First-principles data

1. pristine (0001) face of the α polymorph of Al$_{2}$O$_{3}$, ordered monolayer of the sulfonic acid C8H18O3S (R-SO3H → RSO3* + H*, R = octyl, H* on a surface anion), 5.11 molecules per nm², 1 per cell: optB88-vdW on rev-vdW-DF2 geometries (remark: this kind of calculation missed its lab check; such changes were mostly too negative) coating-induced work function change Δφ from the vacuum level shift under flat-band conditions -2.10 eV